{"compound": "PtPdSi2", "space_group": "P21/m", "system": "-3% biaxial strain in the (001) plane", "method": "LDA", "density of states within about 0.2 eV of the Fermi level [states/eV per atom]": 0.260}